Calculated properties

| Crystal | Space group | System | Method | Remark | Result |
|---|---|---|---|---|---|
| clean Ag(111) single-crystal surface | - | ordered monolayer of the alcohol C12H26O (R-OH → RO* + ½ H2, R = dodecyl), 4.63 molecules per nm², 1 per cell | BEEF-vdW on rev-vdW-DF2 geometries | this kind of calculation missed its lab check; such changes were mostly too negative | change in work function on coating -0.67 eV |
| wurtzite gallium nitride | P6_3mc | lithium–boron defect pair (Li_{Ga}–B_{Ga}), net spin 1 μB at charge -1 and 0 μB at charge -2 | HISS | such values missed their lab check | relaxation energy (charge -1, from the geometry of charge -2) 0.92 eV; Huang Rhys factor (charge -1, from the geometry of charge -2) 19; effective phonon energy (charge -1, along the -1/-2 configuration coordinate) 44 meV; relaxation energy (charge -2, from the geometry of charge -1) 0.96 eV; Huang Rhys factor (charge -2, from the geometry of charge -1) 18; effective phonon energy (charge -2, along the -1/-2 configuration coordinate) 49 meV |
| cubic boron nitride | - | silicon–carbon defect pair (Si_{B}–C_{B}), charge +1, spin 1/2, about Cs symmetry, nucleus: B with 4 N at 1.54 to 1.60 Å, 2.59 Å from the atom with the most spin, mean of 2 alike | PBEsol on HSE06 geometries | this charge is never the stable one | isotropic ¹¹B hyperfine coupling a 4.35 MHz; axial ¹¹B hyperfine coupling b (A∥ = a + 2b) 1.18 MHz; quadrupole coupling eQVzz/h of ¹¹B -0.56 MHz; net spin on the atom (in its Voronoi cell) 0.011 electrons |
| entrance-channel complex of the gas-phase RuF5 + SiH2Cl2 → Ru(SiHCl2)F4 + HF silylation | - | quartet | r2SCAN-D4//ωB97X-D3(BJ) | not checked against measurements | enthalpy at 298 K relative to the separated reactants -88.2 kJ/mol |
| (001)-oriented polar orthorhombic Hf0.5Zr0.5O2 (space group Pca2_1) between short-circuited (110)-oriented molybdenum electrodes | - | 8 cation planes thick, ordered alloy, bcc Mo strained to fit the film, single domain, polarization counted from cubic fluorite, with Ge in place of all the outermost cations at its top interface, polarized toward the top interface | r2SCAN+rVV10 | the same calculation in HSE06 missed its lab check; an interface reacted | electron barrier (interface that the polarization points away from) 1.52 eV; electron barrier (interface that the polarization points toward) 1.04 eV; hole barrier (interface that the polarization points away from) 3.05 eV; hole barrier (interface that the polarization points toward) 3.54 eV |
| free-standing (110) slab of monoclinic (P21/c) Hf0.5Zr0.5O2 with 8 cation layers | - | Hf and Zr in alternate planes, with 3 HCl taken up on each face per 38 Å² cell | r2SCAN on r2SCAN+rVV10 geometries | not checked against measurements | surface energy (mean of both faces, relative to the crystal and free HCl at 0 K) -0.21 J/m²; energy relative to the bulk monoclinic (P21/c) phase and free HCl at 0 K -62.3 meV per cation; energy of the crystal that it was cut from relative to the bulk monoclinic (P21/c) phase 0.3 meV per cation; energy change from the bare film (per HCl taken up, negative if favorable) -1.419 eV |
| aqueous conversion of [LaCl2(OH)(H2O)4] (distorted pentagonal bipyramidal, singlet) to [LaCl2(OH)(H2O)5] (dodecahedral, singlet) | - | balanced by liquid water | PBE0-D3(BJ)/SMD//B3LYP-D4 with no outer waters | not checked against measurements | standard Gibbs energy change at 25 °C 7.2 kJ/mol |
| densified a-SiO2 with one extra Mo atom | - | charge +2, Fermi level at mid-gap, mean over cells' lowest sites | PBEsol on r2SCAN geometries | not checked against measurements; the glass is a bond-switching model | solution energy (against bulk Mo) 5.50 eV; solution energy (against a free Mo atom) -1.61 eV |
| rutile titanium dioxide | P4_2/mnm | iridium at the titanium position (Ir_{Ti}), net spin 3 μB at charge +2 and 2 μB at charge +1 | HISS + one-dimensional multiphonon theory with HSE06 coupling | depends on the cell's size; the host also self-traps holes; other routes probably dominate; such values missed their lab check badly, and real capture can be far faster | direct multiphonon capture cross-section at 300 K (hole capture at charge +1) 1.8e-19 cm² |
| m-hafnia | - | tungsten–strontium defect pair (W_{Hf}–Sr_{Hf}), charge +1, spin 1/2, about C1 symmetry, nucleus: O with 1 O at 2.07 Å and 4 Hf at 2.21 to 2.49 Å, 2.07 Å from the atom with the most spin | r2SCAN on HSE06 geometries | this charge is never the stable one | quadrupole coupling eQVzz/h of ¹⁷O -6.28 MHz; net spin on the atom (in its Voronoi cell) 0.431 electrons |
| NiF2(110) | - | reaction Ni(C2H5)* + F* → Ni vacancy + NiF(C2H5)(g) at a top Ni atom (originally bonded to 5 F), 1.20 nm² cell | r2SCAN+rVV10 | not checked against measurements; another spin state is close in energy | desorption energy of the etch product 4.54 eV |
| a-InGaO (In:Ga = 2:1) | - | Ga atom (bonded to 5 O; 3.69 Å from the defect) at an O vacancy (charge +2; the missing O was bonded to 2 In and 1 Ga; nearest metals Ga at 2.0 Å, In at 2.3 Å, In at 2.6 Å, Ga at 2.9 Å and Ga at 3.7 Å) | HSE06 on r2SCAN geometries | such values missed their lab check; a learned potential made the glass | quadrupole coupling C_Q of ⁷¹Ga -8.3 MHz |
| B1 magnesium oxide | - | boron–boron defect pair (B_{Mg}–B_{Mg}), charge +1, spin 1/2, about C2 symmetry, nucleus: O with 1 B at 1.49 Å and 5 Mg at 2.10 to 2.38 Å, 1.49 Å from the atom with the most spin, mean of 2 alike | r2SCAN on HSE06 geometries | this charge is never the stable one | quadrupole coupling eQVzz/h of ¹⁷O -4.40 MHz; net spin on the atom (in its Voronoi cell) 0.054 electrons |
| CCHCHC(C)C(ads) on O-precovered Ir(211) with an O areal density of 3.7 × 10^14 cm⁻² | - | 1.09 nm² cell | RPBE//rev-vdW-DF2 | the same calculation in rev-vdW-DF2 missed its lab check on clean surfaces | formation energy (against CH4(g) and H2(g)) 10.04 eV; change in adsorption energy from the clean surface (positive if weaker) 1.73 eV |
| transition state for cleaving the W-O bond of the WO2(OH)-OWO2OH cluster model of WO3 with water in aqueous solution | - | 6 further explicit waters, in pure water, hydrolysis; at this point: W-O breaks | B3LYP-D4/C-PCM | - | W-O distance (bond to the leaving group) 3.198 Å; magnitude of the imaginary frequency 54 cm-1 |
| β-phase Si3N4(0001) at coverages of 6.0 NH2 nm⁻² and 6.0 NH nm⁻² | - | reaction N-H* + AlH3(NEtMe2) → N-AlH2(NEtMe2)* + H2 (first ligand exchange), 1.50 nm² cell | r2SCAN+rVV10 | not checked against measurements | adsorption energy before reaction (negative if bound) -0.85 eV; reaction energy (from the separated reactants to the separated products) -1.12 eV; reaction energy (from the separated reactants to the separated products, at the best site found) -1.20 eV; reaction energy (from the separated reactants to the adsorbed products, before desorption) -0.88 eV |
| ZnO in the NaCl (B1) structure with 8.33% yttrium on the metal sites and compensating metal vacancies on 4.17% of them | - | stress-free, one quasi-random Zn42Y4O48 cell | HSE06 on r2SCAN+rVV10 geometries | the same calculation in r2SCAN+rVV10 missed its lab check | energy relative to the wurtzite phase 171.4 meV per formula unit |
| alpha-Al2O3 | R-3c | Hf on Al's site next to Zn on Al's site, charge +1, spin 1/2, about C1 symmetry, nucleus: O with 2 Al at 1.86 to 1.88 Å, 1 Hf at 2.09 Å and 1 Zn at 2.12 Å, 3.99 Å from the atom with the most spin | r2SCAN on HSE06 geometries | HSE06, which gave the structure, may spread the hole too far; in a test radical the isotropic part was over 25% off the all-electron value | isotropic ¹⁷O hyperfine coupling a -24.7 MHz; axial ¹⁷O hyperfine coupling b (A∥ = a + 2b) -19.6 MHz |
| a-GaZnO (Ga:Zn = 1:1) | - | O atom (bonded to 3 Ga at 1.83 to 1.92 Å), defect-free, quenched sample 8 | r2SCAN with semicore states | such values missed their lab check; a learned potential made the glass | quadrupole coupling C_Q of ¹⁷O 5.17 MHz |
| gas-phase abstraction Rh(MeCp)(chd) + O → Rh(cyclo[C(CH2)CHCHCHCH])(chd) + OH | - | chd: 1,3-cyclohexadiene | PW6B95-D3(BJ)//ωB97X-D3(BJ) | the same calculation in ωB97M-V missed its lab check on transition metals' reaction enthalpies | reaction enthalpy at 298 K -52.9 kJ/mol |
| hexagonal SiC (4H, P6₃mc) with 3.0×10²¹ Se atoms/cm³ occupying 6.25% of the C positions | - | periodic array of neutral dopants, site beside 4 Si (hexagonal), at the undoped r2SCAN lattice, site symmetry 3m, no spin-orbit coupling | HSE06 on r2SCAN geometries | not checked against measurements | computed band gap of the undoped host 3.137 eV |
| initially bare Si(111), with adatoms and rest atoms (2×2), after adsorbing 2.6 F per nm² | - | removal of one surface atom as SiF(g), 1.53 nm² cell | r2SCAN+rVV10 | not checked against measurements; a rebuilt layer, which a real surface needn't reach; an upper bound | removal energy (at the easiest site found, with any ligands taken from the surface) 4.71 eV |
| gaseous Ir(PF3)2 | - | name: bis(trifluorophosphine)iridium | G0W0@ωB97X-D3(BJ)//ωB97X-D3(BJ) | not checked against measurements | binding energy of occupied level 19 (counted from the highest, with levels of like energy grouped) 19.4 eV; binding energy of occupied level 20 (counted from the highest, with levels of like energy grouped) 22.6 eV; binding energy of occupied level 21 (counted from the highest, with levels of like energy grouped) 38.2 eV; binding energy of occupied level 22 (counted from the highest, with levels of like energy grouped) 39.7 eV |
| scandium trialuminide | Pm-3m | vacancy–oxygen defect pair (V_{Sc}–O_{i}) | r2SCAN + defect scattering theory | not checked against measurements | residual resistivity in the dilute limit 26.0 μΩ cm per at.% |
| (101) surface of α-cristobalite SiO2 with a single-silanol density of 4.9 nm⁻² | - | O atom (in C4H12NO3Si; bonded to H and O; accepting an H bond from O, donating an H bond to O) of the adsorbed product of the step O-SiH2(NHtBu)* + O3 → O-SiH(NHtBu)(OOOH)* (earlier: SiH2(NHtBu)2 binds at O-H and loses NHtBu as tBuNH2), coverage 0.61 per nm² | r2SCAN+rVV10 | the product may have lower forms | bond length O-H 1.00 Å; bond length O-O 1.42 Å; hydrogen-bond length from H to its acceptor (accepted from O) 1.71 Å; hydrogen-bond length from H to its acceptor (donated to O) 1.64 Å; height above the adsorbate-free surface's top heavy atom 1.6 Å |
| transfer of one hydrogen atom from NH3* to the surface, leaving NH2*, on Rh(211) initially covered with 1.7 Cp rings/nm² | - | 1.78 nm² cell | RPBE//rev-vdW-DF2 | not checked against measurements; the search may have missed a lower arrangement of the layer | reaction energy (each species adsorbed separately) -0.40 eV |
| a-InGaZnO (In:Ga:Zn = 1:2:1) | - | O atom (bonded to 3 Ga at 1.83 to 1.91 Å), defect-free, quenched sample 7 | LAK on r2SCAN geometries | such values missed their lab check; a learned potential made the glass | quadrupole coupling C_Q of ¹⁷O 5.38 MHz |
| polar orthorhombic (Pca21) HfO2 with Sc on 3.12% of the cation sites and V on 3.12% of the cation sites | - | stress-free, one quasi-random Hf30ScVO64 cell, uniform polarization reversal with the polar and spacer layers swapping roles | DFT (PBEsol) | not checked against measurements; another path to the same state is lower | switching barrier 69.1 meV per formula unit |
| acac ligand detachment from Ru(acac)3* to give Ru(acac)2* + acac* on Ru(0001) with O preadsorbed at 5.0 × 10¹⁴ atoms/cm² | - | 1.59 nm² cell, acac: acetylacetonate | rev-vdW-DF2 | this method missed its lab check on clean surfaces' barriers; the barrier may be far too high, as the path may not begin at the reactant's lowest pose; DFT didn't follow the whole path; the clean surface's value is doubtful | energy of the transition state less that on the clean surface, both relative to the gas 1.30 eV |
| gallium arsenide | F-43m | Au_Ga at the As-core Lomer edge dislocation, Burgers vector 1/2⟨110⟩, line along ⟨110⟩, glide plane (001), core structure: 5/7 ring, one defect per 16.0 Å of line | r2SCAN meta-GGA | not checked against measurements; the crystal between the cell's cores is strongly sheared | transition level above the bulk valence band (+1/0, in the bulk) 0.02 eV; transition level above the bulk valence band (0/-1, in the bulk) 0.27 eV; transition level above the bulk valence band (-1/-2, in the bulk) 0.57 eV |
| W(110), with half a layer of O in threefold hollows (2×1) | - | surface W atom (bonded to O and 10 W, and to C of the adsorbate; 1.1 Å below the adsorbate-free surface's top heavy atom) beside the adsorbed product of the step ZnEt2 → ZnEt* + Et*, coverage 0.88 per nm² | r2SCAN+rVV10 | the product may have lower forms | bond length W-O 2.08 Å; shortest bond length W-W 2.61 Å; longest bond length W-W 3.26 Å; bond length W-C (to the adsorbate) 2.26 Å |
| SrTiO3 (perovskite, 8 f.u. cell, 4 Ba in place of Sr) | - | one quasi-random cell, (111) film clamped to the lattice of SrRuO3, space group Cc, pseudocubic axes a ≤ b ≤ c, single domain at 0 K and fixed strain | r2SCAN+rVV10 with PBEsol's Born charges and ε∞ | this method missed its lab check; for one orientation of the dopants; seems to include a switch that may be irreversible; the cell is polar, so this may be a frozen ferroelectric's response; r2SCAN+rVV10 missed a lab check of how strain shifts anatase's soft mode; omits the quantum motion that keeps real SrTiO3 non-polar | polarization induced by 1 MV/cm (normal to the film, in the softer sense) 56.36 μC/cm²; energy density stored at 1 MV/cm (normal to the film, in the softer sense) 2.66 J/cm³ |